First-principles data

1. YRh2 (111) [Fd-3m] on top of W2C (010) [Pbcn]: r2SCAN+rVV10 interface separation energy 4.49 J m⁻², shortest nearest-neighbour distance across the interface 2.06 Å, contact potential -1.05 eV
2. Mg (0001) [P63/mmc] on top of Cr3Si (111) [Pm-3n]: r2SCAN+rVV10 interface separation energy 2.80 J m⁻², shortest nearest-neighbour distance across the interface 2.72 Å, contact potential -0.285 eV